DFT results

compound; space group; case; theory; average screening-induced shift of the yttrium 3d5/2 level [eV]
Co₂Y₅B₆; R-3m; element: Y; DFT-r2SCAN; 0.28